Computed values

Formula	System	Functional	Remark	Nuclear quadrupole coupling constant C_Q of ¹⁷O [MHz]	Asymmetry parameter of the nuclear quadrupole interaction
amorphous phase of InGaZnO₄ (3 K/ps quench)	O atom (neighbours Zn at 1.92 Å (which has 4 O), Zn at 1.96 Å (4 O), In at 2.27 Å (5 O), In at 2.27 Å (6 O); 2.49 Å from the defect) at an O vacancy (charge +2; the missing O was bonded to 2 In and 1 Zn; nearest metals In at 2.2 Å, Zn at 2.5 Å, Ga at 2.9 Å, In at 3.4 Å and Zn at 3.5 Å)	LAK on r²SCAN geometries	such values missed their lab check; a learned potential made the glass; the sign means little, as η is near 1	-3.79	0.96